First-principles data

When an In atom (bonded to 5 O at 2.07 to 2.28 Å) in amorphous In-Zn oxide (In:Zn = 2:1) (defect-free, quenched sample 6) is calculated with LAK on r²SCAN geometries (remark: such values missed their lab check, which had only other elements; a learned potential made the glass), the ¹¹⁵In C_Q is -226 MHz.

When an In atom (bonded to 6 O at 2.03 to 2.54 Å) in amorphous In-Ga oxide (In:Ga = 2:1) (defect-free, quenched sample 7) is calculated with r²SCAN with semicore states (remark: such values missed their lab check, which had only other elements; a learned potential made the glass), the ¹¹⁵In C_Q is -376 MHz.

When an In atom (bonded to 5 O; 3.59 Å from the defect) at an O vacancy holding one H (charge -1; as H on metal; the missing O was bonded to 1 In, 1 Ga and 1 Zn; nearest metals Ga at 1.5 Å, Zn at 1.7 Å, In at 2.3 Å, Zn at 3.0 Å and Zn at 3.3 Å) in amorphous InGaZnO4 with a low mass density of 5.24 g cm⁻³ is calculated with LAK on r²SCAN geometries (remark: such values missed their lab check, which had only other elements; a learned potential made the glass; it may ionize in a larger cell; metals trap two of the electrons, and in HSE06 such forms are almost never as stable as charge +1; the sign means little, as η is near 1), the ¹¹⁵In C_Q is -189 MHz.

When an In atom (bonded to 5 O; 2.95 Å from the defect) at interstitial H (charge -1; as a hydroxyl; nearest metals Zn at 2.5 Å, In at 2.6 Å, In at 2.6 Å, Ga at 2.6 Å and In at 2.9 Å) in amorphous phase of In-Ga-Zn-O with 3:1:1 cation stoichiometry is calculated with r2SCAN meta-GGA (remark: such values missed their lab check, which had only other elements; a learned potential made the glass; metals trap two of the electrons, and in HSE06 such forms are almost never as stable as charge +1; includes a lasting rearrangement of the glass), the ¹¹⁵In C_Q is 151 MHz and the quadrupole asymmetry parameter η is 0.65.

We ran LAK on r²SCAN geometries on an In atom (bonded to 6 O; 3.39 Å from the defect) at interstitial H (charge -1; as H on metal; nearest metals In at 1.8 Å, In at 1.9 Å, In at 2.1 Å, Zn at 3.1 Å and In at 3.4 Å) in amorphous indium zinc oxide with an atomic In:Zn ratio of 5:1 (remark: such values missed their lab check, which had only other elements; a learned potential made the glass; the structure isn't a minimum in HSE06; usually not the lowest form at this charge) and found that its ¹¹⁵In C_Q is 177 MHz.

When an In atom (bonded to 5 O; to 6 O without the defect; 3.89 Å from the defect) at an O vacancy (charge 0; the missing O was bonded to 1 In, 1 Ga and 1 Zn; nearest metals Zn at 1.6 Å, Ga at 1.6 Å, In at 2.2 Å, Ga at 3.2 Å and Ga at 3.7 Å) in amorphous In-Ga-Zn oxide (In:Ga:Zn = 3:2:1) is calculated with r2SCAN meta-GGA (remark: such values missed their lab check, which had only other elements; a learned potential made the glass; the sign means little, as η is near 1), the ¹¹⁵In C_Q is -215 MHz and the quadrupole asymmetry parameter η is 0.94.

When an In atom (bonded to 6 O; 3.90 Å from the defect) at an O vacancy (charge 0; the missing O was bonded to 4 In; nearest metals In at 1.4 Å, In at 2.1 Å, In at 2.2 Å, In at 2.5 Å and In at 3.8 Å) in amorphous phase of In-Ga-Zn-O with 10:1:1 cation stoichiometry is calculated with LAK on r²SCAN geometries (remark: such values missed their lab check, which had only other elements; a learned potential made the glass; it may ionize in a larger cell), the ¹¹⁵In C_Q is -190 MHz.

We ran r²SCAN with semicore states on an In atom (bonded to 5 O at 2.01 to 2.19 Å) in amorphous indium gallium oxide with an atomic In:Ga ratio of 3:1 (defect-free, melt-quenched sample 7) (remark: such values missed their lab check, which had only other elements; a learned potential made the glass) and found that its ¹¹⁵In C_Q is -92 MHz.

When an In atom (bonded to 5 O; 2.14 Å from the defect) at an O vacancy with one H 3.5 Å away (charge -1; as H on metal; the missing O was bonded to 2 In and 1 Ga; the metals nearest to the vacant site are In at 1.7 Å, In at 1.8 Å, In at 2.1 Å, In at 3.0 Å and In at 3.6 Å) in amorphous phase of In-Ga-Zn-O with 4:1:1 cation stoichiometry is calculated with LAK on r²SCAN geometries (remark: such values missed their lab check, which had only other elements; a learned potential made the glass; it may ionize in a larger cell; metals trap two of the electrons, and in HSE06 such forms are almost never as stable as charge +1), the ¹¹⁵In C_Q is -197 MHz.

When an In atom (bonded to 5 O and 1 H; to 5 O without the defect; 1.98 Å from the defect) at interstitial H (charge -1; as H on metal; nearest metals In at 1.9 Å, In at 2.0 Å, In at 2.8 Å, In at 3.3 Å and In at 3.6 Å) in In2O3 in the amorphous state is calculated with LAK on r²SCAN geometries (remark: such values missed their lab check, which had only other elements; a learned potential made the glass; usually not the lowest form at this charge), the ¹¹⁵In C_Q is -134 MHz.